At the r²SCAN level, a Zn(Cu) center in BaLaCuS3 (Pnma) (1 in 8) shows a lattice parameter a of 11.37 Å, a cell parameter along the b axis of 4.236 Å, a c of 11.87 Å, an average distance from the dopant site to its 4 nearest neighbors of 2.348 Å and a ΔV_atom/V_atom of 0.192 %.
According to MS1, N2SI2 (P21/c) (remark: doubtful: it includes the strain energy of another functional's geometry) has a ΔEf of 0.60 eV/atom.